Simulation summary

When CuMgAlTe3 (C2221) is calculated with r2SCAN+rVV10, the volume per atom is 29.0 A^3/atom.
We ran PET-MAD, harmonic, on a structure that the potential relaxed and DFT didn't on orthorhombic BaSrY2S5 (#63) and found that its lowest zone-center optical phonon frequency (MLIP, imaginary shown as negative) is 31 cm-1, its ω_max(Γ) (MLIP, no LO-TO splitting) is 339 cm-1, its lowest phonon frequency at cell-doubling wavevectors from a machine-learning potential (negative if imaginary) is 21 cm-1, its most negative phonon frequency (MLIP, 0 if no imaginary modes) is 0 cm-1, its highest phonon wavenumber calculated with a machine-learning force field is 339 cm-1 and its MLIP-predicted mean phonon wavenumber is 173 cm-1.
When hexagonal FrK2As(11-21) (#185) is calculated with r2SCAN meta-GGA (remark: may be polar), the surface energy σ is 0.21 J m⁻².
When RbCr3O8 (C2/m) is calculated with r2SCAN meta-GGA, the volume per atom is 15.6 A^3/atom.
We ran r2SCAN meta-GGA on monoclinic RuAl2Sn4 (#5) and found that its ρ is 5.74 g cm⁻³, its ΔE vs. competing phases is 45 meV atom⁻¹, its cohesion energy is 4.07 eV/atom and its DOS at E_F is 0.11 per eV per atom.
We ran r2SCAN+U on tetragonal GeMoO4 (#109) and found that its largest atomic magnetic moment is 1.13 Bohr magnetons, its saturation magnetization is 0.37 T and its energy by which FM order is favored over the best competing order is 11 meV per magnetic atom.
When Ti2RhCu2Ge2Si2 (P212121) (no spin) is calculated with r2SCAN meta-GGA, the ρ is 6.81 g cm⁻³, the cohesion energy is 4.81 eV/atom and the DOS at E_F is 0.368 per eV per atom.
We ran r2SCAN+rVV10 on triclinic LaBi3O6 (#2) and found that its volume per atom is 17.9 A^3/atom.
When trigonal TlCrTe2 (#164) is calculated with r2SCAN meta-GGA, the volume per atom is 29.1 A^3/atom.
When In2Ge2O7 (Fd-3m) is calculated with r2SCAN meta-GGA, the net magnetization is 0.00 μB per atom.
When InTaO2 (P63/mmc) is calculated with r2SCAN meta-GGA, the formation energy per atom is -1.93 eV/atom.
We ran r2SCAN meta-GGA on triclinic NiNb2N4 (#2) and found that its volume per atom is 12.0 A^3/atom.
When CaSc2GaZrN5 (P3m1) is calculated with r2SCAN meta-GGA, the net magnetization is 0.00 μB per atom.
When NbFe6Al5 (P2/m) (double counting: fixed, bands: pbesol, kelvin: 600) is calculated with PBEsol+DMFT at 600 K with a fixed double counting, the magnetic-ion contribution to the states at the poorer edge of the DMFT gap (0 if there is no gap or a wide band sets it) is 0.00 %.
When TiVO2 (P-6) is calculated with HSE06 hybrid DFT, the net magnetization is 0.25 μB per atom.
When hexagonal TiN (titanium(III) nitride) (#194) is calculated with r2SCAN meta-GGA, the formation energy per atom is -1.83 eV/atom. Experimentally, TiN (cubic, Fm-3m) has a formation enthalpy of -1.75 eV/atom (298 K).
We ran r2SCAN meta-GGA on tetragonal MnCo2Ir (#129) and found that its net magnetization is 1.49 μB per atom.
When tetragonal LiZn2AlTe4 (#121) is calculated with HSE06 hybrid DFT, the calculated minimum direct band gap is 2.62 eV.
When orthorhombic MgNb4FeGa18(010) (#65) is calculated with r2SCAN meta-GGA, the surface energy σ is 0.61 J m⁻².
We ran r2SCAN meta-GGA on monoclinic FeCoAl2 (#10) and found that its formation energy per atom is -0.36 eV/atom.
We ran r2SCAN meta-GGA on CuSc2O4 (P21/c) and found that its energy by which FM order is favored over the best competing order is -3 meV per magnetic atom.
When tetragonal CoCrF7 (#82) is calculated with the RPA on the spins' coupling (on r2SCAN+U's orbitals), the E_AFM − E_FM (RPA) is -60 meV per magnetic atom.
We ran HSE06 hybrid DFT on tetragonal TaMo2O6 (#102) and found that its formation energy per atom is -2.23 eV/atom.
When Rb3SeS2 (P321) is calculated with HSE06 hybrid DFT, the calculated minimum direct band gap is 2.50 eV and the calculated electronic band gap E_g with SOC included is 2.21 eV.
When orthorhombic WGa9 (#67) is calculated with r2SCAN meta-GGA, the formation energy per atom is 0.01 eV/atom.
When tetragonal ScZrTaN4 (#91) (without spin polarization) is calculated with r2SCAN meta-GGA, the ρ is 6.83 g cm⁻³ and the cohesion energy is 6.90 eV/atom.
We ran r2SCAN+rVV10 on monoclinic LiTl2CuSiTe4 (#8) and found that its net magnetization is 0.00 μB per atom.
We ran r2SCAN meta-GGA on orthorhombic Ta2NbN5 (#63) and found that its formation energy per atom is -1.20 eV/atom.
We ran r2SCAN meta-GGA on the (11-20) surface of HfNbMn3Zn (P63mc) and found that its vacuum work function is 3.97 eV.
When tetragonal CdGa2SnP4 (#82) is calculated with HSE06 hybrid DFT, the calculated minimum direct band gap is 1.47 eV.
When Co2Pd7Te6 (C2) is calculated with r2SCAN meta-GGA, the elastic modulus (E) is 80 GPa.
When orthorhombic Y2SbTe2 (#72) is calculated with r2SCAN meta-GGA, the formation energy per atom is -1.44 eV/atom.